Calculated properties

crystal, symmetry, functional, magnetic moment [μB per atom]
tetragonal Ag2CoS4Sn, No. 121, HSE06, 0.00